Ag<sub>2</sub>Al<sub>2</sub>Ca (I4/mmm) / DFT (r2SCAN) / ΔH<sub>f</sub> -0.24 eV/atom
Cu<sub>2</sub>GeLaSiY (P3m1) / DFT (r2SCAN) / electric field gradient V<sub>zz</sub> at La -4.19 ×10²¹ V/m² / EFG asymmetry parameter η at the La site 0.00 / magnitude of C<sub>Q</sub>(La) 20.9 MHz / position of the highest-frequency peak in the lanthanum NQR spectrum 4.47 MHz / electric field gradient V<sub>zz</sub> at Y -0.94 ×10²¹ V/m² / EFG asymmetry parameter η at the Y site 0.00
Mg3Ti3In2 (Pm) / DFT (r2SCAN) / Ti 3d contribution to N(E<sub>F</sub>) in states per eV per Ti atom 0.89 / In 5s contribution to N(E<sub>F</sub>) in states per eV per In atom 0.007 / In 5p contribution to N(E<sub>F</sub>) in states per eV per In atom 0.22
Ba<sub>4</sub>BrClN<sub>2</sub> (R-3m) / r2SCAN+SOC / magnitude of the valence-band spin splitting 0.00 meV / valence-band spin-splitting coefficient α 0.00 eV Å / energy separation of the spin-split conduction bands 0.00 meV / spin-splitting strength α in the conduction band 0.00 eV Å